With r2SCAN+D4, we obtain for TiTaTe<sub>4</sub> (titanium tantalum telluride) in P2/m, #10 an atomic volume of 27.9 Å3/atom.
Calculations on the (051) face of Pd-Au compound PdAu<sub>2</sub> in Immm, #71 with r²SCAN yield a specific surface energy of 1.24 J m-2.
With r2SCAN+rVV10, we obtain for the Ra-Pt compound RaPt<sub>2</sub> in P6/mmm, #191 a magnetic moment of 0.00 μB per atom.
Calculations on neutral V<sub>O</sub> in magnesium diarsenate (Mg<sub>2</sub>As<sub>2</sub>O<sub>7</sub>) in P2<sub>1</sub>/c, #14 (O-rich growth conditions) with LDA yield a formation energy E<sub>f</sub> of 2.17 eV.